Simulation summary

Cs2AgRhCl6 (space group P-3m1), -2% biaxial strain in the (10-10) plane by r2SCAN meta-GGA => ε(0) 6.6
AuAlS2 (space group C2/c), -0.75% biaxial strain in the (001) plane by r2SCAN meta-GGA => ε(0) 11.4